{"compound": "diamond cubic Si", "space_group": "Fd-3m", "system": "Zn on Si's site next to Zn on Si's site, net spin 2 μB at charge 0 and 1 μB at charge -1", "method": "DD-r²SCAN", "remark": "the spin is unsure; such barriers missed their lab check, and real ones can be far lower", "Marcus capture barrier (hole capture at charge -1) [eV]": 0.32}
{"compound": "4H-SiC", "space_group": "P63mc", "system": "vacancy of Si next to interstitial O, on the hexagonal site of Si, net spin 0 μB at charge 0 and 1 μB at charge -1", "method": "HSE06", "remark": "the same atoms are lower as another defect; the spin is unsure; may be a broken-symmetry spin state; such barriers missed their lab check, and real ones can be far lower", "Marcus capture barrier (hole capture at charge -1) [eV]": 1.27}
{"compound": "monoclinic Ga2O3", "system": "N_O–V_O complex, at O sites with 4 Ga neighbors (average 2.01 Å) and 3 Ga neighbors (average 1.87 Å), spin moment 0 μB in the +3 charge state and 1 μB in the +2 charge state", "method": "HISS", "remark": "a lower electronic state was found; the pair isn't bound at some charges; the host also self-traps holes; from an extrapolated curve; such barriers missed their lab check, and real ones can be far lower", "Marcus capture barrier (hole capture at charge +2) [eV]": 0.31}
{"compound": "zinc-blende GaP", "space_group": "F-43m", "system": "V_P, total magnetization (μB): 1 for q = +2, 0 for q = +1", "method": "HSE06", "remark": "one charge is never the lowest (negative U); from an extrapolated curve; such barriers missed their lab check, and real ones can be far lower", "Marcus capture barrier (hole capture at charge +1) [eV]": 0.12}
{"compound": "m-ZrO2", "system": "Se_O, O site, CN = 3 (Zr), d_avg = 2.09 Å, M = 1 μB (q = +1), 0 μB (q = 0)", "method": "DD-r²SCAN", "remark": "it has rearranged away from the named sites; one charge is never the lowest (negative U); the host also self-traps holes; such barriers missed their lab check, and real ones can be far lower", "Marcus capture barrier (hole capture at charge 0) [eV]": 0.32}